First-principles data

HISS gives an O vacancy with added 2 H near the interface of SiO2 on the polar faces of 4H-SiC (5.0 Å from interface 1 on the amorphous SiO2 side, Si-face (0001) 4H-SiC/SiO2 interface) (remark: one site in one model; not checked against measurements) a reaction energy of defect passivation against molecular H2, with the Fermi level half the band gap above the 4H-SiC valence band edge (positive if endothermic, negative if exothermic) of -1.81 eV.
HSE06 on r2SCAN geometries predicts that the P-4m2 phase of Si3Ge with vanadium substituted for 6.25% of its germanium atoms (7.5×10²⁰ dopants per cm³) (ordered alloy, neutral dopants in a periodic supercell, undoped r2SCAN lattice parameters, without SOC) (remark: not checked against measurements) has a mean energy of the third-lowest minority-spin V d level in the conduction band (above the valence band edge) of 2.50 eV, a bottom of the third-lowest minority-spin V d level in the conduction band (above the valence band edge) of 2.47 eV, a top of the third-lowest minority-spin V d level in the conduction band (above the valence band edge) of 2.57 eV, a filling of the third-lowest minority-spin V d level in the conduction band of 0.0 % and a share on V of the third-lowest minority-spin V d level in the conduction band of 44 %.
r2SCAN + T-matrix and Boltzmann transport gives the Na_i defect in wurtzite gallium nitride [P63mc] (+1 charge state, 1 × 10²⁰ defects per cm³, excluding phonon scattering by free carriers) (remark: this method missed its lab check on dopants that give free carriers; the defect's scattering is probably a little low) an average rate of phonon scattering by defects at 1 THz of 0.036 ns⁻¹, an average rate of phonon scattering by defects at 1.5 THz of 0.19 ns⁻¹, an average rate of phonon scattering by defects at 2 THz of 0.63 ns⁻¹, an average rate of phonon scattering by defects at 3 THz of 4.0 ns⁻¹, an average rate of phonon scattering by defects at 4 THz of 44 ns⁻¹ and an average rate of phonon scattering by defects at 6 THz of 89 ns⁻¹.
ωB97M-V/SMD//B3LYP-D4 predicts that NH4⁺-assisted cleavage by F⁻ of the Ge–Si bond in a GeH(SiH3)(OH)-SiH3 cluster representing SiGe in water (direct reaction with 1 M pre-associated etchant without forming an adduct, 3 extra explicit solvent waters) (remark: this method missed its lab check; rough, as its top isn't a saddle; ωB97M-V's barriers for Ge and SiGe are far above those from measured etch rates) has a largest free energy barrier at 25 °C measured from the reactants or any preceding minimum of 135.3 kJ mol⁻¹ and a log10(k_Eyring/s⁻¹) per bond at 25 °C with 1 mol/L pre-associated etchant of -10.9.
r2SCAN+rVV10 predicts that initially clean Ag(111) after adsorption of 6.9 Br atoms per nm² (simulation cell with a 0.86 nm² cross-section parallel to the surface) (remark: a rebuilt layer, which a real surface needn't reach) has a total number of ruptured back bonds in the cell of 8.
HISS gives a vacant O site near the interface of SiO2 on both polar faces of GaN (6.1 Å into the amorphous SiO2 from interface 1, the Ga face, (0001), of GaN against SiO2, total charge +1, reaction: Si-H-Si → Si-Si + H on a nearby anion) (remark: one path at one site in one model; the products have a lower arrangement; not checked against measurements) a ΔE_rxn of 1.45 eV.
RPBE//r2SCAN+rVV10 predicts that the reaction H2 → H* + H* (dissociative adsorption) on bare InAs(110) facet (cell cross-section 1.57 nm² parallel to the surface) (remark: not checked against measurements) has an E_ads before reaction (negative = bound) of 0.05 eV, an energy of the product relative to the separated reactants of 0.76 eV and an energy of the product at the best site found, relative to the separated reactants of 0.36 eV.
LAK with a full core hole on r2SCAN geometries gives an O atom (neighbours Ga at 1.84 Å (which has 4 O), Ga at 1.85 Å (5 O), In at 2.24 Å (5 O)) in amorphous In-Ga-O with In:Ga = 1:5 (quenched structure 3, no defects, broadening of 1 eV, energy axis shifted so the ZnO peak matches experiment) (remark: not checked against measurements; a learned potential made the glass) a maximum cross-section σ_max of the 1st of 5 O K-edge absorption peaks of 0.90 Mb, an absolute height of the 2nd of 5 peaks in the oxygen K-edge absorption spectrum of 1.04 Mb, an absolute height of the 3rd of 5 oxygen K-edge absorption peaks of 0.69 Mb, a σ_peak (O K-edge, peak 4 of 5) of 0.56 Mb and a σ_peak (O K-edge, peak 5 of 5) of 0.41 Mb.
non-spin-polarized r2SCAN+rVV10//rev-vdW-DF2 in VASP gives the reaction NH* → H* + N* on Ni2Al3(10-11) (remark: the same calculation in rev-vdW-DF2 missed its lab check; these minima needn't be the lowest) a forward energy barrier measured from the nearest reactant-side minimum along the reaction path of 1.504 eV and a transition-state energy relative to the local minimum just after it on the reaction path of 1.886 eV.
PBEsol ΔSCF on r2SCAN+rVV10 geometries predicts that a C atom (in C2H6Ga; bonded to 3 H and Ga; one of 2 alike) of reacted GaMe3 (split into C2H6ClGa (with Cl from the slab, with no bond to the surface) and CH3 (on Si)) on Cl-covered α-cristobalite SiO2(101) (Cl coverage = 4.9 nm⁻²) (areal coverage of 0.61 per square nanometer) (remark: its lab check passed, but had no case like this; other products may be lower) has a C 1s binding energy (referenced to the vacuum level of the adsorbate-free surface, calibrated to one measured line) of 289.56 eV.
r2SCAN+rVV10 predicts that the reaction O-H* + SnH4 → O-SnH3* + H2 (first ligand exchange) on hydroxylated rutile SnO2(110) (4.7 terminal OH nm⁻², 4.7 bridging OH nm⁻²) (cell cross-section 1.29 nm² parallel to the surface) (remark: sensitive to the slab's thickness) has a transition-state Bader charge of the reacting Sn atom of 1.72 e.
DFT (PBEsol) predicts that a single Al adatom at an Ni-substituted B-type step of Al(111), with every second edge atom replaced by Ni (remark: the same calculation in r2SCAN+rVV10 missed its lab check on metal adatoms; the adatom is metastable, as it's lower once it enters or rearranges the surface; the clean slab's structure differs between functionals; the added element's arrangement is assumed) has an adsorption energy at the step foot, relative to the free atom (negative = bound) of -3.833 eV.
r2SCAN with semicore states predicts that an In atom (bonded to 6 O at 2.02 to 2.27 Å) in amorphous In-Ga-O with In:Ga = 2:1 (pristine, quenched model 6) (remark: such values missed their lab check, which had only other elements; a learned potential made the glass) has a ¹¹⁵In quadrupolar coupling constant C_Q of -219 MHz.
r2SCAN meta-GGA predicts that the C_i defect in platinum dialuminide [Fm-3m] (most stable site, C replaces Pt and kicks it off its lattice site, C bonded to 5 Al, displaced Pt off-lattice) has a d_min(C-Al) of 2.07 angstrom and a C–vacancy distance (vacancy on the nearest ideal Pt site) of 0.68 angstrom.
DD-PBE0 on HSE06 geometries gives Al on Hf's site next to Y on Hf's site in HfZrO4 [Pc] (polar orthorhombic phase, Hf and Zr in alternate (001) planes, charge -1, spin 1/2, about C1 symmetry, nucleus: Hf with 7 O at 2.06 to 2.22 Å, 3.63 Å from the atom with the most spin) (remark: this charge is never the stable one) a N↑ − N↓ in the atom's Voronoi cell of -0.001 electrons.
r2SCAN+rVV10//rev-vdW-DF2 predicts that CH3 adsorbed on CH2CHCHCH2-precovered Mo(110) with 1.8 CH2CHCHCH2 per nm² (1.12 nm² of surface per periodic cell) (remark: the same calculation in rev-vdW-DF2 missed its lab check on clean surfaces; the layer has a lower arrangement that the search missed) has a chemisorption or physisorption energy (negative if bound) of -2.59 eV and a change in adsorption energy relative to the clean surface (positive = weaker binding) of 0.06 eV.